compound & symmetry & case & functional & remark & result & expt. \\
\hline
tetragonal WSi$_2$(001) slab & I4/mmm & 3.9 Å slab & DFT-LDA & - & workfunction 4.71 eV & WSi2 (I4/mmm): work function = 4.62 eV \\
Ge4SSe2Te & Pm, No. 6 & - & DFT-LDA & doubtful & m$_e$* 0.20 m₀ & - \\